DFT results

At the rMS-RPBEl level, the (100) surface of Cu₅Au in Cmmm (9.2 Å slab) (remark: doubtful: the k-mesh, or the interpolation on it, may be too coarse) shows a work function of 4.41 eV. According to r2SCAN, InSiO₃ in P3̄1m has an average volume per atom of 13.5 Å3/atom. According to HSE06, v_S⁰ (site 2 of 4) in K₂B₂S₇ in P1̄ (44-atom supercell, referenced to the pure elements) (remark: doubtful: it includes the strain energy of another functional's geometry) has a defect formation enthalpy ΔHf of 0.81 eV. At the PBEsol level, a neutral Al vacancy (site 2 of 3) in NbRuCoAl in P4mm (48-atom cell) (remark: not the ground state) shows an average DOS within approximately ±0.4 eV of the Fermi level of 0.677 states/eV per atom, a spin polarization P close to the Fermi level of 1.64 % and a largest local magnetic moment (spin contribution) of 1.373 μB. Experiment gives GeTe (R3m) an electron affinity of 4.2 eV (2e+20 carriers per cm³, from Al-Al2O3-GeTe junction, tunnelling). At the HSE03+SOC level, a sheet of GeTe in P3m1 (3 layers) (remark: doubtful: this k-mesh is coarse for a metal) shows an EA of 4.44 eV. According to HSE06, the (100) surface of ordered Ga₀.₂Al₀.₈As in I4̄m2 (6.0 Å slab) has a calculated minimum direct band gap of 1.198 eV. According to PBEsol, NiGa₇Co₈ in Fd3̄m (dopants on mutually distant sites) has an average DOS within approximately ±0.4 eV of the Fermi level of 0.681 states/eV per atom, a spin polarization P close to the Fermi level of -1.60 %, a total spin moment per cell of 1.687 μB and a largest local magnetic moment (spin contribution) of 0.266 μB. At the r2SCAN level, the (010) surface of AgGe₂As₃ in Cc (18.3 Å slab) shows a work function of 4.82 eV. According to r2SCAN, Ge_Ga (site 5 of 5) in Al₂Ga₅Sb₇ in Cm (site fraction 1/15) (remark: doubtful: it includes the strain energy of another functional's geometry) has an energy of substitution of 1.16 eV. At the SOGGA11 level, vanadium on the Ti site in TiHfN₂O in I4mm (site fraction 1/5) shows an energy of substitution of 1.91 eV. According to r2SCAN+D4, As_Cu in chalcopyrite copper indium sulfide in I4̄2d (site fraction 1/8) has an energy of substitution of 2.72 eV. According to HSE06, the (112̄0) surface of ordered Mg₀.₅Cd₀.₅S₀.₇₅Te₀.₂₅ in R3m (8.4 Å slab) has a specific surface energy of 0.36 J/m2. According to LDA, GaSi₂GeC₃N in Pm has an enthalpy of formation of -0.26 eV per atom. At the PBEsol level, the (112̄0) surface of Sn₂Ir₃Ti₂ in R3m (8.8 Å slab) shows a specific surface energy of 1.52 J/m2. At the PET-OMat-S (machine-learned potential) level, the (010) surface of AgPt₂Ru₃ in Cm (6.8 Å slab) shows a specific surface energy of 2.09 J/m2. According to r2SCAN+SOC, the (100) surface of AgW in Cmme (7.9 Å slab) has a specific surface energy of 1.93 J/m2. According to LAK, the (010) surface of Sn₅CdSe₆ in C2/m (18.8 Å slab) has an EA of 4.04 eV. At the HSE06 level, v_Ta⁰ (site 1 of 2) in WTa₂Se₂Te₄ in P3m1 (36-atom supercell, referenced to the pure elements) (remark: doubtful: it includes the strain energy of another functional's geometry) shows a defect formation enthalpy ΔHf of 2.01 eV. According to PBEsol, BaCaAuO2Cl in P2/m has a harmonic average of the effective mass of holes over crystal directions of 2.681 mₑ, an isotropic shear modulus μ (Hill approximation) of 18.25 GPa, a polycrystalline Young's modulus (Hill) of 48.78 GPa, a largest normal-mode wavenumber at the simulation cell's Brillouin-zone center of 602.4 cm^-1, a ΔH_mix relative to Ba₂AuO₂Cl (R3̄m) and Ca₂AuO₂Cl (R3̄m) of 32.41 meV/atom and a Voigt-Reuss-Hill Poisson ratio ν_VRH of 0.336. According to LDA, Rh_Si (site 3 of 3) in open-framework silicon (Si24) (site fraction 1/36) has a calculated HOMO-LUMO gap of 0.000 eV. At the DD-r2SCANH+SOC level, Bi₄Cu₃La₃ in I4̄3d shows a calculated max. energy gap near EF of 0.429 eV and a calculated HOMO-LUMO gap of 0.429 eV. At the MACE-MPA-0 (machine-learned potential) level, Ca substituting for Cu in chalcopyrite CuGaS2 in I-42d (1 in 10) shows an energy of substitution of -2.11 eV. According to HSE06+D3(BJ), S_Se (site 3 of 7) in Mo₃TiSe₇Te in P1 (site fraction 1/14) has an average DOS within approximately ±0.4 eV of the Fermi level of 0.178 states/eV per atom. At the HSE06 level, the (101̄0) surface of Ga₅RhZr₃ in P6̄2m (11.4 Å slab) (remark: doubtful: it includes the strain energy of another functional's geometry) shows a specific surface energy of 1.55 J/m2. According to vdW-DF3-opt2, the (110) surface of Hf2NbGe in P4/mmm (4.9 Å film) (remark: doubtful: it includes the strain energy of another functional's geometry) has a specific surface energy of 1.94 J/m2. According to HISS, the (001) surface of VNiO₄ in C2/m (12.0 Å slab) has a largest local magnetic moment (spin contribution) of 1.043 μB. According to PBEsol, NiFe₂W in I4̄m2 (remark: without LO-TO splitting) has a maximum zone-center phonon frequency (no LO-TO splitting) of 278 cm^-1. According to PBEsol, Ir₄CrV₃Ti₈ in Pm3̄m has a ΔH_mix relative to Ti₂CrIr (Fm3̄m) and Ti₂VIr (Fm3̄m) of 1.902 meV/atom. According to r2SCAN, the (100) surface of WLiRbO₄ in I4̄ (11.5 Å slab) has a specific surface energy of 0.31 J/m2. At the r2SCAN+D3(BJ)-ATM level, As substituting for Se in Mg2CdHgSe4 in I-42m (1 in 16) (remark: doubtful: it includes the strain energy of another functional's geometry) shows an energy of substitution of 2.44 eV. At the rev-vdW-DF2 level, Pt₄Hf₃Si₄ in C2/m shows an average DOS within approximately ±0.4 eV of the Fermi level of 0.313 states/eV per atom. At the r2SCAN level, the (110) surface of Cu₂Nb in I4/mmm (9.6 Å slab) shows a work function of 4.24 eV.